First-principles data

compound, functional, remark, activation energy for migration of interstitial F along [1-10] [eV], activation energy for migration of interstitial F along [11-2] [eV]
F GB diffusion in bcc W (along the Σ3(111)[1-10] STGB), GGA-PBEsol, the same calculation in r2SCAN missed its lab check, 0.66, 0.66